Computed values

Task: estimate the r²SCAN+rVV10 result for Al_6 supported on the 0.25 ML (2×2) phase of hcp-bound O on Ru(0001) (remark: the slab's magnetism may be an artefact; this method missed its lab check; reactions weren't searched for, so a lower one may exist).
Answer: energy of the surface-bond-breaking configuration relative to the lowest-energy intact configuration -5.19 eV

Task: estimate the DFT-PBEsol result for a 2-atom Ru cluster on θ-TaN(0001), with a full layer of NH in the places of the next N (remark: an idealized termination; the same calculation in r2SCAN+rVV10 missed its lab check; reactions weren't searched for, so a lower one may exist).
Answer: energy of the surface-bond-breaking configuration relative to the lowest-energy intact configuration -1.44 eV

Q: What does r²SCAN+rVV10 give for Cu_5/Si0.5Ge0.5(100)-(2×1) with each surface dimer atom capped by one H (remark: this method missed its lab check; reactions weren't searched for, so a lower one may exist)?
A: The energy of the surface-bond-breaking configuration relative to the lowest-energy intact configuration is -1.10 eV.

Task: estimate the r²SCAN+rVV10 result for a 3-atom Mo cluster on bare C54-TiSi2(001) (remark: the thin slab distorts; the surface is metastable, as it has a lower form; this method missed its lab check; reactions weren't searched for, so a lower one may exist).
Answer: energy of the surface-bond-breaking configuration relative to the lowest-energy intact configuration -2.38 eV

Q: What does r²SCAN+rVV10 give for a 5-atom Ta cluster on a free monolayer of MoS2, with one top S in 16 missing (remark: this method missed its lab check; reactions weren't searched for, so a lower one may exist)?
A: The energy of the surface-bond-breaking configuration relative to the lowest-energy intact configuration is -3.06 eV.

Task: estimate the r²SCAN+rVV10 result for a 5-atom Ir cluster on Si(111), with one CH3 on each top Si atom (remark: this method missed its lab check; reactions weren't searched for, so a lower one may exist).
Answer: energy of the surface-bond-breaking configuration relative to the lowest-energy intact configuration -1.91 eV

Task: estimate the r²SCAN+rVV10 result for an Mn_5 cluster adsorbed on the α-cristobalite SiO2(101) surface at a coverage of 4.9 single silanols/nm² (remark: this method missed its lab check; reactions weren't searched for, so a lower one may exist).
Answer: energy of the surface-bond-breaking configuration relative to the lowest-energy intact configuration -1.83 eV

Task: estimate the DFT-PBEsol result for Ni_6 supported on bare W2N(001) with the tetragonal β-Mo2N structure (remark: the surface is metastable, as it has a lower form; the same calculation in r2SCAN+rVV10 missed its lab check; reactions weren't searched for, so a lower one may exist).
Answer: energy of the surface-bond-breaking configuration relative to the lowest-energy intact configuration -2.26 eV

Q: What does r²SCAN+rVV10 give for a 3-atom In cluster on bare NiSi(010), in the setting Pnma, whose b is the shortest axis (remark: the thin slab distorts; the surface is metastable, as it has a lower form; this method missed its lab check; reactions weren't searched for, so a lower one may exist)?
A: The energy of the surface-bond-breaking configuration relative to the lowest-energy intact configuration is 0.00 eV.

Q: What does r²SCAN+rVV10 give for the clean α-MoO3(010) surface with an adsorbed W_5 cluster (remark: this method missed its lab check; reactions weren't searched for, so a lower one may exist)?
A: The energy of the surface-bond-breaking configuration relative to the lowest-energy intact configuration is -1.29 eV.

Q: What does DFT-PBEsol give for a 6-atom tungsten cluster supported on bare β-Mo2N(001) (remark: the same calculation in r2SCAN+rVV10 missed its lab check; reactions weren't searched for, so a lower one may exist)?
A: The energy of the surface-bond-breaking configuration relative to the lowest-energy intact configuration is -0.42 eV.

Q: What does r²SCAN+rVV10 give for a 2-atom Ni cluster on monolayer MoSe2 (remark: this method missed its lab check; reactions weren't searched for, so a lower one may exist)?
A: The energy of the surface-bond-breaking configuration relative to the lowest-energy intact configuration is -0.15 eV.

Q: What does r²SCAN+rVV10 give for Co_4/TiC(100) (clean surface) (remark: this method missed its lab check; reactions weren't searched for, so a lower one may exist)?
A: The energy of the surface-bond-breaking configuration relative to the lowest-energy intact configuration is -0.43 eV.

Task: estimate the r²SCAN+rVV10 result for a 3-atom Mo cluster on TiN(111) terminated by a complete NH layer at the positions of the next N layer (remark: an idealized termination; this method missed its lab check; reactions weren't searched for, so a lower one may exist).
Answer: energy of the surface-bond-breaking configuration relative to the lowest-energy intact configuration -2.88 eV

Task: estimate the r²SCAN+rVV10 result for a 5-atom Mo cluster on bare CoSi2(111), ending in a Si-Co-Si trilayer (remark: this method missed its lab check; reactions weren't searched for, so a lower one may exist).
Answer: energy of the surface-bond-breaking configuration relative to the lowest-energy intact configuration -0.42 eV

Q: What does r²SCAN+rVV10 give for Cu_3/InP(110) (clean surface) (remark: this method missed its lab check; reactions weren't searched for, so a lower one may exist)?
A: The energy of the surface-bond-breaking configuration relative to the lowest-energy intact configuration is -0.57 eV.

Task: estimate the r²SCAN+rVV10 result for Co_5 on single-layer WSe2 (remark: this method missed its lab check; reactions weren't searched for, so a lower one may exist).
Answer: energy of the surface-bond-breaking configuration relative to the lowest-energy intact configuration -2.63 eV

Task: estimate the r²SCAN+rVV10 result for Rh_5/1T-PtSe2 (monolayer) (remark: this method missed its lab check; reactions weren't searched for, so a lower one may exist).
Answer: energy of the surface-bond-breaking configuration relative to the lowest-energy intact configuration -2.64 eV

Task: estimate the r²SCAN+rVV10 result for W_4/1T-HfS2 (monolayer) (remark: this method missed its lab check; reactions weren't searched for, so a lower one may exist).
Answer: energy of the surface-bond-breaking configuration relative to the lowest-energy intact configuration -3.31 eV

Task: estimate the DFT-PBEsol result for Mo_6/RuO2(110) (clean surface) (remark: the slab's magnetism may be an artefact; the same calculation in r2SCAN+rVV10 missed its lab check; reactions weren't searched for, so a lower one may exist).
Answer: energy of the surface-bond-breaking configuration relative to the lowest-energy intact configuration -6.03 eV

Task: estimate the r²SCAN+rVV10 result for cluster of 3 Ni atoms on Al(111) (remark: this method missed its lab check; reactions weren't searched for, so a lower one may exist).
Answer: energy of the surface-bond-breaking configuration relative to the lowest-energy intact configuration -1.18 eV

Q: What does r²SCAN+rVV10 give for a 4-atom W cluster on hydroxylated α-Al2O3(0001), with 15.3 bridging OH per nm² (remark: this method missed its lab check; reactions weren't searched for, so a lower one may exist)?
A: The energy of the surface-bond-breaking configuration relative to the lowest-energy intact configuration is -2.17 eV.

Task: estimate the r²SCAN+rVV10 result for a 6-atom Ir cluster on bare GaN(10-10) (remark: this method missed its lab check; reactions weren't searched for, so a lower one may exist).
Answer: energy of the surface-bond-breaking configuration relative to the lowest-energy intact configuration -0.46 eV